Computed values

Within r2SCAN, AlMgB<sub>4</sub> (P6/mmm) is found to have an electron-phonon-coupling-weighted log-average phonon energy of 60.8 meV and an electron–phonon coupling constant times mean square phonon energy in r2SCAN of 1436 meV².
cadmium polonide (Fm-3m) was studied in PBEsol, where its electron-phonon-coupling-weighted log-average phonon energy equals 4.6 meV, its defect-free London length λ<sub>L</sub> equals 58 nm, its coherence length ξ of the defect-free superconductor equals 97 nm, its superconducting gap anisotropy on the Fermi surface equals 69 % and its product λ⟨ω²⟩ of EPC constant and mean square phonon frequency equals 40 meV².
Within PBEsol, CaBa (Pm-3m) is found to have an electron-phonon-coupling-weighted log-average phonon energy of 5.6 meV, a defect-free London length λ<sub>L</sub> of 90 nm, a coherence length ξ of the defect-free superconductor of 2093 nm and a product λ⟨ω²⟩ of EPC constant and mean square phonon frequency of 24 meV².
Mg<sub>2</sub>La (P6<sub>3</sub>/mmc) was studied in PBEsol, where its electron-phonon-coupling-weighted log-average phonon energy equals 7.0 meV, its defect-free London length λ<sub>L</sub> equals 118 nm, its coherence length ξ of the defect-free superconductor equals 22 nm, its superconducting gap anisotropy on the Fermi surface equals 23 % and its product λ⟨ω²⟩ of EPC constant and mean square phonon frequency equals 117 meV².
Within PBEsol, Nb<sub>3</sub>Zr (Fm-3m) is found to have an electron-phonon-coupling-weighted log-average phonon energy of 10.5 meV, a defect-free London length λ<sub>L</sub> of 46 nm, a coherence length ξ of the defect-free superconductor of 6 nm, a superconducting gap anisotropy on the Fermi surface of 12 % and a product λ⟨ω²⟩ of EPC constant and mean square phonon frequency of 420 meV².
PtB (P-3m1) was studied in PBEsol, where its electron-phonon-coupling-weighted log-average phonon energy equals 12.3 meV and its product λ⟨ω²⟩ of EPC constant and mean square phonon frequency equals 117 meV².
Tc2BH (P63/mmc) was studied in r2SCAN, where its electron-phonon-coupling-weighted log-average phonon energy equals 35.8 meV and its electron–phonon coupling constant times mean square phonon energy in r2SCAN equals 638 meV².
AuRa<sub>3</sub> (Immm) was studied in PBEsol, where its electron-phonon-coupling-weighted log-average phonon energy equals 4.2 meV and its product λ⟨ω²⟩ of EPC constant and mean square phonon frequency equals 7 meV².